Simulation summary

V3W3Cr2 in Immm
functional: PET-OMat-S (machine-learned potential)
K0: 238 GPa

Rb2CdNiF6 in Fm-3m
functional: MACE-MPA-0 (machine-learned potential)
remark: not the ground state
K0: 55 GPa

EuHBr in P4/nmm
functional: DFT-r2SCAN
K0: 38 GPa

AgNCO in P21/m
functional: HSE06+D3
K0: 13 GPa

La2PdGa in P4/mmm
functional: PET-OMat-S (machine-learned potential)
K0: 58 GPa

CdMg4ZnO6 in Cm
functional: MACE-MPA-0+D3(BJ) (machine-learned potential)
K0: 121 GPa

Hg2PoTe in P4/mmm
functional: HISS
K0: 56 GPa

V2OH4 in C2/m
functional: DFT-r2SCAN
K0: 153 GPa

InGaSSe in Pmn21
functional: PET-MAD-S 1.6+D3(BJ) (machine-learned potential)
K0: 34 GPa

Na2PdH6 in Fm-3m
functional: PET-OMat-S (machine-learned potential)
K0: 22 GPa

Ba2CrO3F in P4/nmm
functional: DFT-PBEsol
K0: 96 GPa

CoNi11Zn4C2 in Fmmm
functional: SevenNet-0 (machine-learned potential)
K0: 186 GPa

YScIr in P-62m
functional: MACE-MPA-0 (machine-learned potential)
K0: 93 GPa

BaPt2CuAu2 in Cccm
functional: DFT-PBEsol
K0: 126 GPa

YHOS in P21/m
functional: SevenNet-l3i5 (machine-learned potential)
K0: 64 GPa

MgAg2GeS4 in I-4
functional: PET-OMat-S (machine-learned potential)
K0: 55 GPa

Mg2Rh6C in Fm-3m
functional: PET-OMat-S (machine-learned potential)
K0: 190 GPa

Ti2V4MoWSi4 in Cm
functional: PET-OMAD-S (machine-learned potential)
K0: 175 GPa

PbSnO3 in R3c
functional: MACE-MPA-0 (machine-learned potential)
K0: 110 GPa

Sr2MnReSi2 in P-4m2
functional: DFT-r2SCAN
K0: 27 GPa

BaSr3SeTe3 in Amm2
functional: PET-OMAD-S (machine-learned potential)
K0: 35 GPa

TaCrMo4 in P2/m
functional: PET-OMat-S (machine-learned potential)
K0: 234 GPa

Sr4Zn2Sb3P in Cm
functional: MACE-MPA-0 (machine-learned potential)
K0: 37 GPa

Ga2AlB2P5 in Cm
functional: DFT-PBEsol
K0: 108 GPa